DFT results

When cyclo[CH₂CH₂CH₂CH₂CH₂]* + * → cyclo[CH₂CH₂CH₂CH₂CH]* + H* over Ir(111) is calculated with r2SCAN+rVV10//rev-vdW-DF2 (remark: not checked against measurements), the reaction energy (each species adsorbed separately) is -0.26 eV.